Computed values

| Formula | Space group | Case | Method | Remark | Result |
|---|---|---|---|---|---|
| tetragonal Rb₂SBr₄ | #139 | +3% shear strain between [100] and [001] | r2SCAN | - | strain energy 0.721 meV per atom; shear stress 0.203 GPa |
| tetragonal Mg₄RbSb₃ | #123 | +1% uniaxial strain along [001], other dimensions held | PBE0 | - | strain energy 0.350 meV per atom; uniaxial normal stress (compression negative) 0.314 GPa |
| orthorhombic ordered Cd₀.₂₅Hg₀.₇₅Te | #31 | -1.5% biaxial strain in the (001) plane | PET-OMAD-S (machine-learned potential) | - | strain energy 3.395 meV per atom; mean in-plane stress σ_∥ (positive = tensile) -1.110 GPa |
| ilmenite-type MgGeO3 | R-3 | -1.5% uniaxial strain along [1-100] | PET-OMAD-S (machine-learned potential) | - | strain energy 1.963 meV per atom; uniaxial normal stress (compression negative) -4.299 GPa |
| orthorhombic ordered CaNbSn₀.₅Ge₀.₅ | #63 | -0.5% uniaxial strain along [010] | SevenNet-l3i5 (machine-learned potential) | - | strain energy 0.135 meV per atom; uniaxial normal stress (compression negative) -0.365 GPa |
| InGa3BP5 | R3m | -0.75% biaxial strain in the (11-20) plane | GFN1-xTB (tight binding) | - | strain energy 1.072 meV per atom; mean in-plane stress σ_∥ (positive = tensile) -1.107 GPa |
| Ta3Os | Pm-3n | +1.5% uniaxial strain along [110], other dimensions held | MACE-MPA-0 (machine-learned potential) | - | strain energy 4.286 meV per atom; uniaxial normal stress (compression negative) 5.220 GPa |
| 1T-PtS₂ | - | +3% biaxial strain in the (10-10) plane | rVV10 | - | strain energy 10.91 meV per atom; mean in-plane stress σ_∥ (positive = tensile) 3.185 GPa |
| Cu3Au-type Cu₃Pt | - | +2% biaxial strain in the (110) plane | EAM (force field) | - | strain energy 7.210 meV per atom; mean in-plane stress σ_∥ (positive = tensile) 4.693 GPa |
| monoclinic NiTi₄Hf₂Sb | #6 | -1.6% biaxial strain in the (100) plane | CHGNet 0.3.0 (machine-learned potential) | - | strain energy 6.382 meV per atom; mean in-plane stress σ_∥ (positive = tensile) -3.519 GPa |
| trigonal In₂Al₄As₅Bi | #156 | -2.25% biaxial strain in the (0001) plane, other dimensions held | AM05 | - | strain energy 12.43 meV per atom; mean in-plane stress σ_∥ (positive = tensile) -3.523 GPa |
| tetragonal AlCo₃Ti₂ | #123 | -2.25% biaxial strain in the (001) plane, other dimensions held | MACE-MPA-0 (machine-learned potential) | - | strain energy 16.07 meV per atom; mean in-plane stress σ_∥ (positive = tensile) -9.385 GPa |
| hexagonal PbInSb | #186 | -1.5% biaxial strain in the (0001) plane | PET-OMAD-S (machine-learned potential) | - | strain energy 1.905 meV per atom; mean in-plane stress σ_∥ (positive = tensile) -0.691 GPa |
| orthorhombic Cu₃Pd₂Co₂ | #44 | +2% uniaxial strain along [100], other dimensions held | MACE-MPA-0 (machine-learned potential) | - | strain energy 3.565 meV per atom; uniaxial normal stress (compression negative) 4.337 GPa |
| tetragonal NiCo₃ | #139 | +2% uniaxial strain along [110], other dimensions held | r2SCAN | doubtful | strain energy 4.872 meV per atom |
| rhombohedral Ni₃Co₃W₂ | #155 | +1.5% biaxial strain in the (0001) plane | EAM (force field) | - | strain energy 4.822 meV per atom; mean in-plane stress σ_∥ (positive = tensile) 4.040 GPa |
| TiNb2Ru4Al | R-3m | -2% biaxial strain in the (0001) plane | SevenNet-0 (machine-learned potential) | - | strain energy 7.680 meV per atom; mean in-plane stress σ_∥ (positive = tensile) -4.166 GPa |
| tetragonal Ga₂S₃ | #109 | +2% uniaxial strain along [001] | PET-OMat-S+D3(BJ) (machine-learned potential) | - | strain energy 1.338 meV per atom; uniaxial normal stress (compression negative) 0.901 GPa |
| orthorhombic HfAgScS₄ | #74 | -1% uniaxial strain along [010] | PBEsol | - | strain energy 0.441 meV per atom; uniaxial normal stress (compression negative) -0.646 GPa |
| hexagonal ordered Cd₂PdGa₀.₅Al₀.₅ | #187 | +2.4% biaxial strain in the (0001) plane | PBEsol | doubtful | strain energy 12.68 meV per atom |
| hexagonal Ni₇Mo | #187 | -1% biaxial strain in the (0001) plane | EAM (force field) | - | strain energy 2.850 meV per atom; mean in-plane stress σ_∥ (positive = tensile) -4.074 GPa |
| Ag5Al4 | Immm | +1.2% biaxial strain in the (010) plane | EAM (force field) | - | strain energy 2.114 meV per atom; mean in-plane stress σ_∥ (positive = tensile) 1.631 GPa |
| tetragonal Sn₂ZnY | #129 | +1.2% uniaxial strain along [100] | PET-MAD-S 1.6 (machine-learned potential) | - | strain energy 0.801 meV per atom; uniaxial normal stress (compression negative) 0.956 GPa |
| YB6 | Pm-3m | +1% uniaxial strain along [111] | PET-MAD-S 1.6 (machine-learned potential) | - | strain energy 0.405 meV per atom; uniaxial normal stress (compression negative) 1.320 GPa |
| hexagonal AuYO₂ | #194 | +1% biaxial strain in the (0001) plane, other dimensions held | CHGNet 0.3.0+D3(BJ) (machine-learned potential) | - | strain energy 1.640 meV per atom; mean in-plane stress σ_∥ (positive = tensile) 1.644 GPa |
| Cs3AuGe4 | Pmmn | +1.2% biaxial strain in the (001) plane | r2SCAN | - | strain energy 0.706 meV per atom; mean in-plane stress σ_∥ (positive = tensile) 0.385 GPa |
| cubic InRu₂Ta | #225 | +6.75% shear strain between [110] and [001] | r2SCAN | - | strain energy 29.33 meV per atom; shear stress 8.751 GPa |
| D024 TiPt3 | P63/mmc | +1.5% biaxial strain in the (10-10) plane, other dimensions held | PET-OMAD-S (machine-learned potential) | - | strain energy 11.22 meV per atom; mean in-plane stress σ_∥ (positive = tensile) 7.741 GPa |
| orthorhombic Al₅InP₆ | #21 | -1.5% biaxial strain in the (001) plane | GFN1-xTB (tight binding) | - | strain energy 3.092 meV per atom; mean in-plane stress σ_∥ (positive = tensile) -1.497 GPa |
| orthorhombic Lu₂SSe₂ | #71 | +2% uniaxial strain along [001], other dimensions held | SevenNet-0 (machine-learned potential) | - | strain energy 1.625 meV per atom; uniaxial normal stress (compression negative) 0.954 GPa |
| Nb2MoRu4Ag | P4/mmm | -3% biaxial strain in the (001) plane | r2SCAN | doubtful | strain energy 8.032 meV per atom |
| MgMnMo2O8 | P2 | -0.5% biaxial strain in the (010) plane | SevenNet-l3i5 (machine-learned potential) | - | strain energy 0.381 meV per atom; mean in-plane stress σ_∥ (positive = tensile) -1.047 GPa |